Q: What does SOGGA give for the (10-10) surface of Sr2Ag3In6 [P-62m] (21.9 Å film) (remark: doubtful)?
A: The density of states within about 0.2 eV of the Fermi level is 0.398 states/eV per atom.

Q: What does HISS give for a neutral Zn-site vacancy (V_Zn) (next to 8 Ni and 4 Zn) in Ni6AuZn5 [P2/m, monoclinic] (calculated in a cell of 24 atoms)?
A: The density of states within about 0.4 eV of the Fermi level is 0.258 states/eV per atom.

Task: estimate the MACE-MPA-0 (machine-learned potential) result for the (110) face of Cs2Rh2NiS4 [Fmmm, orthorhombic] (film thickness 7.6 Å).
Answer: surface energy 0.70 J/m2

Q: What does WC give for the (100) surface of La2FeAlO6 [I4/m] (8.1 Å film) (remark: not the ground state)?
A: The net magnetic moment is 0.50 μB/atom.

Task: estimate the rev-vdW-DF2 result for an Y dopant on a Ba site (Y_Ba) in BaMg2AuAg [I4mm, tetragonal] (site fraction 1/5).
Answer: density of states within about 0.4 eV of the Fermi level 0.517 states/eV per atom

Q: What does MACE-MPA-0 (machine-learned potential) give for the (010) face of Mn2Rh3Si [Cmmm, orthorhombic] (film thickness 12.6 Å)?
A: The surface energy is 1.86 J/m2.

Q: What does DFT-HSE06 give for Fe substituting for Mo (15-fold site) in Mo4Ni3 [Cmmm] (1 in 16)?
A: The spin polarisation near the Fermi level is 7.24 %, the net spin moment of the cell is 12.36 μB and the largest spin moment on one atom is 3.431 μB.

Q: What does SOGGA11 give for a neutral Pd-site vacancy (V_Pd) (site 3 of 4) in Ca2MnPd9 [P4/mmm, tetragonal] (24-atom supercell, referenced to the pure elements) (remark: doubtful: it includes the strain energy of another functional's geometry)?
A: The formation energy is 0.79 eV.

Q: What does MACE-MPA-0 (machine-learned potential) give for the (11-20) face of PbAl2ZrO6 [P-3m1, trigonal] (film thickness 5.2 Å)?
A: The surface energy is 0.44 J/m2.

Task: estimate the WC result for a Na dopant on a Sr site (Na_Sr) (13-fold site) in Ba5Sr5Mg2 [C2/m, monoclinic] (site fraction 1/15).
Answer: density of states within about 0.4 eV of the Fermi level 1.208 states/eV per atom

Task: estimate the PET-OMat-S (machine-learned potential) result for Zr2Ti3Ge4 [P2_1/c, monoclinic].
Answer: formation energy -0.83 eV/atom

Task: estimate the DFT-PBEsol result for Ta4ReMo2Ir [Pmmm, orthorhombic].
Answer: transverse speed of sound in a polycrystal 2.742 km/s and elastic Debye temperature 361.4 K

Task: estimate the DFT-HSE06 result for a S dopant on an O site (S_O) in Ba3Ta4O12 [Im-3m, cubic] (8.33% S substitution).
Answer: density of states within about 0.4 eV of the Fermi level 0.181 states/eV per atom

Task: estimate the DFT-HSE06 result for the (010) face of LaRuSi2 [P2_1/m, monoclinic] (film thickness 8.2 Å).
Answer: work function 3.66 eV

Task: estimate the MS-B86bl result for Hf5ZrB3N2 [P1, triclinic].
Answer: calculated band gap 0.00 eV

Q: What does DFT-r2SCAN give for Ba2UMnS6 [Fm-3m, cubic]?
A: The bulk modulus is 62 GPa.

Task: estimate the DFT-r2SCAN result for Pt2AlIn2 [Cm, monoclinic].
Answer: density of states within about 0.4 eV of the Fermi level 0.211 states/eV per atom and energy of mixing from Pt2In3 and Pt2Al3 in the P-3m1 structure 82.21 meV/atom

Q: What does DFT-PBEsol give for the (11-20) face of Al4AsSb3 [P3m1, trigonal] (film thickness 10.6 Å)?
A: The ionization energy is 5.03 eV.

Q: What does DFT-PBEsol give for a neutral La interstitial in La4PdNi [P4/mcc] (24-atom cell, from the pure elements)?
A: The formation energy is 1.12 eV.

Task: estimate the MACE-MPA-0+D3(BJ) (machine-learned potential) result for AlIn2Se3 [P1, triclinic] (remark: without LO-TO splitting).
Answer: highest zone-center phonon frequency 320 cm-1

Q: What does r2SCAN+D3(BJ) give for a neutral S-site vacancy (V_S) (next to 4 Cd) in Cd7HgS2Se6 [P3m1, trigonal] (32-atom supercell, referenced to the pure elements) (remark: doubtful: it includes the strain energy of another functional's geometry)?
A: The formation energy is 3.46 eV.

Task: estimate the DFT-HSE06 result for a Sn dopant on a Zr site (Sn_Zr) (8-fold site) in Zr3GeO8 [I-42m, tetragonal] (site fraction 1/12).
Answer: calculated widest gap near the Fermi level 4.981 eV and calculated gap between filled and empty levels 4.981 eV

Task: estimate the BEEF-vdW result for a neutral Al-site vacancy (V_Al) (site 2 of 5) in Ni2CuAl5 [R3m, rhombohedral] (calculated in a cell of 32 atoms).
Answer: density of states within about 0.4 eV of the Fermi level 0.483 states/eV per atom

Q: What does SevenNet-0 (machine-learned potential) give for Cd5HgS2Se4 [P3, trigonal]?
A: The elastic constant C44 is 11.72 GPa and the Poisson's ratio (Hill average) is 0.368.